First-principles data

Formula; Space group; System; Functional; Displacement u⊥ from the bulk lattice site (normal to the vicinal plane, positive outwards) [Å]; Mean signed deviation of bond lengths from their bulk values [%]; Centre of the occupied d band (εd − EF) [eV]
Ru; P63/mmc; kink in the close-packed steps (A and B in turn) on the (0001) surface, unreconstructed, from the vicinal (-1 3 -2 18) surface with kinks 6.7 Å apart and terraces 8.4 Å wide, mean of the A and B steps, mean over the Ru atoms with 8 neighbours within 3.15 Å; DFT-PBEsol; -0.11; -1.6; -2.65